Computed values

[DD-r2SCANH with spin-orbit coupling] alpha-GaN: difference between the lowest direct and fundamental band gaps (E_dir − E_g) in DD-r2SCANH = 0.00 eV